- amorphous InGaZnO4, O atom (bonded to 2 In and 1 Zn; 2.97 Å from the defect) at an O vacancy holding one H (charge +1; as H on metal; the missing O was bonded to 2 In, 1 Ga and 1 Zn; nearest metals In at 2.0 Å, Zn at 2.1 Å, Ga at 2.2 Å, In at 2.8 Å and Zn at 3.2 Å): HSE06 on r2SCAN geometries (remark: such values missed their lab check; a learned potential made the glass) ¹⁷O quadrupole coupling constant (C_Q) 5.78 MHz